Simulation summary

crystal, symmetry, case, theory, remark, result
RuPdSi, F-43m, -, LDA (VWN), -, average DOS within approximately ±0.2 eV of the Fermi level 0.688 states/eV per atom; average Fermi velocity 5.166 10⁵ m/s
Ba2Sb2Se5, No. 14, -, r2SCAN, -, formation enthalpy -1.22 eV per atom
thortveitite-type indium disilicate, -, -, HSE06, -, formation enthalpy -2.35 eV per atom
Cd2SrF6, No. 162, -, WC, -, reciprocal of the direction-averaged inverse hole effective mass 3.583 m₀; Voigt–Reuss–Hill shear modulus 21.55 GPa; modulus of elasticity (Hill average) 58.47 GPa; elastic constant C11 110.9 GPa; elastic constant C12 70.13 GPa; elastic constant C13 59.79 GPa
Na2ScInI6, R3, -, r2SCAN, -, total (electronic + ionic) dielectric constant 11.7
HfTi3Mo2Pt2, I4mm, +1.2% biaxial strain in the (110) plane, vdW-DF2, -, atomic volume 17.8 Å³ per atom
delafossite CoPdO2, No. 166, -, PBEsol+DMFT, -, maximum dynamically screened moment of a d shell in the paramagnetic state 0.052 μB; largest instantaneous d-electron local moment 1.031 μB; quasiparticle mass enhancement factor m*/mb 1.218
HfNb2AlC4, Pmmm, -, LAK, -, formation enthalpy -0.49 eV per atom
FeNi2Te3, R-3c, -, SevenNet-0 (machine-learned potential), -, formation enthalpy -0.15 eV per atom
VLiCsKTe4, No. 82, -, PET-MAD-S 1.6+D3(BJ) (machine-learned potential), -, compression modulus 16 GPa
Sc3Zn2Ga, P-3m1, -, HSEsol+SOC, -, calculated electronic band gap 0.00 eV
TiBaAs2O8, No. 12, -, HSE06, -, "unit cell dimension a 8.471 Å; unit cell dimension b 5.441 Å; unit-cell edge length c 7.842 Å; ρ 4.263 g cm⁻³; mean nearest-neighbour (NN) spacing 1.790 Å; ∠(a, c) of the conventional cell 93.64 deg"
In3SiCN3, No. 6, in the Ga3SiCN3 lattice, HSE06, -, calculated electronic band gap 3.00 eV
SnSeTe, No. 164, -, rVV10, -, minimum optical phonon frequency ω_min at the Γ point (imaginary modes negative) 33.07 cm⁻¹
Al4In3P7, No. 160, in the In3Al4As7 lattice, HSE06, -, minimum optical phonon frequency ω_min at the Γ point (imaginary modes negative) 40.61 cm⁻¹
V4GaC2P, P-6m2, -, r2SCAN, -, intrinsic resistivity at 300 K 28.0 micro-ohm cm
InLa2Te, No. 123, -, PBEsol, -, minimum optical phonon frequency ω_min at the Γ point (imaginary modes negative) 49.18 cm⁻¹
B4P2BiSb, No. 115, -, PET-OMAD-S (machine-learned potential), -, atomic volume 14.8 Å³ per atom
AlGaCaSe2S2, No. 4, "ε_biax = +1.6% in the (010) plane, all other strains zero", PBEsol, -, E_strained − E_unstrained 4.587 meV/atom; ⟨σ∥⟩ (tension positive) 1.834 GPa
TlAg2PO4, No. 121, -, HLE16, -, me* 0.69 m₀
Li2Cs2SeTe, No. 99, -, AM05, -, formation enthalpy -1.09 eV per atom
Hg2LiBSe4, No. 82, -, HSE06, doubtful, reciprocal of the direction-averaged inverse hole effective mass 0.365 m₀
Ga2Ni3Mn, No. 164, +0.75% (0001) biaxial strain, PBEsol, -, calculated electronic band gap 0.00 eV
Sr5SSe4, No. 139, at a pressure of 3 GPa, r2SCAN, -, minimum optical phonon frequency ω_min at the Γ point (imaginary modes negative) 43.71 cm⁻¹; ε∞ (isotropic average) 4.728; isotropically averaged refractive index n(λ → ∞) 2.174; Δn (ne − no) -0.002
TiFeCoAl, F-43m, -, PET-OMAD-S (machine-learned potential), -, longitudinal wave velocity of the polycrystalline aggregate 7.297 km s⁻¹; S-wave velocity of the polycrystalline material 4.295 km s⁻¹; θD from the mean sound velocity 622.5 K
MgHfF6, Fm-3m, -, SevenNet-l3i5 (machine-learned potential), -, formation enthalpy -3.82 eV per atom
Ni3SbSn2, P6/mmm, -, PBEsol, -, formation enthalpy -0.23 eV per atom
Zr3ScN, No. 221, -, HSE06, -, average DOS within approximately ±0.2 eV of the Fermi level 0.709 states/eV per atom
SrMgAuSiGe, C2221, -, BLYP, -, average DOS within approximately ±0.4 eV of the Fermi level 0.244 states/eV per atom
Zn3CdSe3Te, No. 25, -, r2SCAN, -, atomic volume 25.6 Å³ per atom
ZnAlSn6Ca4, No. 1, -, HISS, -, calculated electronic band gap 0.00 eV
4H-silicon carbide, -, +4.5% [0001]/[1-100] shear strain, Tersoff (force field), -, minimum optical phonon frequency ω_min at the Γ point (imaginary modes negative) 213.6 cm⁻¹